Simulation summary

Q: What does HSE give for the (110) surface of Cu2Ga2Te3S (C2) (ending in Cu over Te, from the bulk band edges)?
A: The E_vac − E_CBM is 3.85 eV.

Task: estimate the HSE result for a (110)-oriented CuAlTeSe surface (#9) (Te termination above Al, from the bulk band edges).
Answer: E_vac − E_CBM 3.57 eV

Task: estimate the r²SCAN result for a (110)-oriented ZrGe2O6 surface (#15) (O termination above O and Zr, from the bulk band edges).
Answer: E_vac − E_CBM 2.73 eV

Task: estimate the r²SCAN result for a (010)-oriented Sr2AgAuO4 surface (#12) (half a layer of Sr termination above O, from the bulk band edges).
Answer: E_vac − E_CBM 0.79 eV

Q: What does r2SCAN+rVV10 give for a (001)-oriented ordered MgTe0.75Se0.25 surface (#115) (half a layer of Mg termination above Te, Mg and Se, from the bulk band edges)?
A: The E_vac − E_CBM is 4.34 eV.

Task: estimate the HSE result for a (10-10)-oriented Ca3Mg2Cu2Sb4 surface (#164) (half a layer of Ca termination above MgCuSb2, from the bulk band edges).
Answer: E_vac − E_CBM 1.89 eV

Q: What does r2SCAN+rVV10 give for the (010) surface of Pb3SnTe4 (Pmn21) (ending in 2 Te over 2 Pb, from the bulk band edges)?
A: The E_vac − E_CBM is 3.65 eV.

Task: estimate the r²SCAN result for a (001)-oriented surface of Ca2B2O5 (dicalcium diborate) (#19) (O termination above Ca, from the bulk band edges).
Answer: E_vac − E_CBM 0.89 eV

Task: estimate the HSE result for a (111)-oriented FeSi-type ruthenium monosilicide surface (Ru termination above 3 Si, from the bulk band edges).
Answer: E_vac − E_CBM 4.21 eV

Q: What does HSE give for the (100) surface of Y2OS2 (P21/c) (ending in S over Y, from the bulk band edges)?
A: The E_vac − E_CBM is 2.08 eV.

Q: What does r²SCAN give for a (001)-oriented CaBiO3 surface (#14) (O termination above O and 2 Bi, from the bulk band edges)?
A: The E_vac − E_CBM is 3.88 eV.

Task: estimate the HSE result for the (001) surface of BaBi2S4 (Cmcm) (ending in BaS over S, from the bulk band edges).
Answer: E_vac − E_CBM 3.29 eV